First-principles data

The etch step (*Si)SiF3 + Br2(g) → *SiBr + SiBrF3(g) (Br2 breaking the last Si-Si back bond; once the site has reacted with 2 F2) on F-terminated Si(100)-(2×1) (one F per dimer atom) (1.18 nm² slab model) was studied in r2SCAN+rVV10 (remark: its k-points omit Γ, so the gap may be too wide), where its calculated band gap of the thin slab before the reaction step, including surface states equals 1.63 eV.

Within HSE06-D3(BJ)//r2SCAN+rVV10, the etch step (*Ge)(*GeCl)(*Si)SiCl → the surface without it + SiCl2(g) (SiCl2 leaving, with its neighbour's Cl; once the site has reacted with 1 Cl2) on bare Si0.5Ge0.5(100) with buckled dimers (p(2×2)) (1.22 nm² slab model) (remark: its k-points omit Γ, so the gap may be too wide; one random arrangement of the alloy) is found to have a calculated band gap of the thin slab before the reaction step, including surface states of 1.05 eV, a highest occupied level of the slab relative to the vacuum level before reaction of -5.85 eV and a pre-reaction lowest unoccupied energy level of the slab with respect to vacuum of -4.80 eV.

The etch step (*Ge)SiH2F + HF(g) → *GeH + SiH2F2(g) (HF breaking the last Si-Ge back bond) on Ge(111) surface with each topmost Ge atom bonded to one H atom (1.25 nm² slab model) was studied in HSE06-D3(BJ)//r2SCAN+rVV10 (remark: its k-points omit Γ, so the gap may be too wide), where its calculated band gap of the thin slab before the reaction step, including surface states equals 1.82 eV, its highest occupied level of the slab relative to the vacuum level before reaction equals -4.96 eV, its pre-reaction lowest unoccupied energy level of the slab with respect to vacuum equals -3.14 eV, its calculated thin-slab energy gap at the reaction saddle point, taking surface states into account equals 1.83 eV, its calculated gap between the highest occupied and lowest unoccupied levels of the thin slab, surface states included, after the step and loss of any gaseous product equals 1.82 eV and its E_HOMO − E_vac of the slab (after the step, any gaseous product desorbed) equals -4.87 eV.

The etch step (*O)3SiF + H2O(g) → (*O)2SiF(OH) + *OH (H2O breaking the Si-O back bond; biaxially strained by -2%) on α-cristobalite SiO2(101) with 4.9 single silanols per nm² (1.57 nm² cell) was studied in HSE06-D3(BJ)//r2SCAN+rVV10, where its calculated band gap of the thin slab before the reaction step, including surface states equals 7.83 eV, its highest occupied level of the slab relative to the vacuum level before reaction equals -9.21 eV, its pre-reaction lowest unoccupied energy level of the slab with respect to vacuum equals -1.37 eV, its calculated thin-slab energy gap at the reaction saddle point, taking surface states into account equals 7.38 eV and its calculated E_gap (thin slab, incl. surface states, products adsorbed) equals 7.45 eV.

The reaction N-H* + ScCp3 → N-Sc(C5H5)2* + CpH (first ligand exchange) on β-Si3N4(0001) surface with 6.0 NH2/nm² and 6.0 NH/nm² (lateral cell size 1.50 nm²) was studied in HSE06-D3(BJ)//r2SCAN+rVV10, where its calculated thin-slab band gap including surface states before the reaction equals 4.14 eV, its highest occupied level of the slab relative to the vacuum level before the reaction equals -4.87 eV, its lowest unoccupied energy level of the starting slab with respect to vacuum equals -0.73 eV, its calculated E_gap (thin slab, incl. surface states, after reaction, any gas product removed) equals 3.35 eV, its energy of the slab's highest occupied state with respect to vacuum after reaction and desorption of any gaseous byproduct equals -4.88 eV and its E_LUMO of the reacted slab vs. vacuum (any gas-phase product removed) equals -1.53 eV.

The reaction N-GaMe2* + N2H4 → N-GaMe(NHNH2)* + CH4 (co-reactant's ligand exchange; following N-H* + GaMe3 → N-GaMe2* + CH4; the grafted Ga is bonded to one N and one NH2 of the surface) on GaN(10-10) surface with one NH2 bonded to each topmost Ga atom and one H to each topmost N atom (lateral cell size 0.99 nm²) was studied in HSE06-D3(BJ)//r2SCAN+rVV10, where its calculated thin-slab band gap including surface states before the reaction equals 3.57 eV, its highest occupied level of the slab relative to the vacuum level before the reaction equals -5.83 eV, its lowest unoccupied energy level of the starting slab with respect to vacuum equals -2.27 eV, its calculated E_gap (thin slab, incl. surface states, after reaction, any gas product removed) equals 3.57 eV, its energy of the slab's highest occupied state with respect to vacuum after reaction and desorption of any gaseous byproduct equals -5.84 eV and its E_LUMO of the reacted slab vs. vacuum (any gas-phase product removed) equals -2.27 eV.

Within HSE06-D3(BJ)//r2SCAN+rVV10, the etch step F2(g) → F (on 1 O) + F (on 1 Ti) (F2 breaking its F-F bond) on clean TiO2 anatase (101) (1.16 nm² slab model) is found to have a calculated band gap of the thin slab before the reaction step, including surface states of 4.04 eV, a highest occupied level of the slab relative to the vacuum level before reaction of -8.58 eV, a pre-reaction lowest unoccupied energy level of the slab with respect to vacuum of -4.54 eV, a calculated thin-slab energy gap at the reaction saddle point, taking surface states into account of 3.10 eV and a calculated E_gap (thin slab, incl. surface states, products adsorbed) of 4.03 eV.

The reaction O-H* + SiMe(NMe2)3 → O-SiMe(NMe2)2* + HNMe2 (first ligand exchange) on hydroxylated α-Al2O3(0001), with 15.3 bridging OH per nm² (1.37 nm² cell) was studied in HSE06-D3(BJ)//r2SCAN+rVV10, where its calculated thin-slab band gap including surface states before the reaction equals 5.60 eV, its highest occupied level of the slab relative to the vacuum level before the reaction equals -6.36 eV, its lowest unoccupied energy level of the starting slab with respect to vacuum equals -0.76 eV, its calculated E_LUMO − E_HOMO of the thin slab in the TS configuration (surface states counted) equals 3.63 eV, its calculated E_gap (thin slab, incl. surface states, after reaction, any gas product removed) equals 4.84 eV and its energy of the slab's highest occupied state with respect to vacuum after reaction and desorption of any gaseous byproduct equals -5.56 eV.